half-Heusler yttrium platinum bismuthide by PBEsol => volume per atom 24.5 Å³ per atom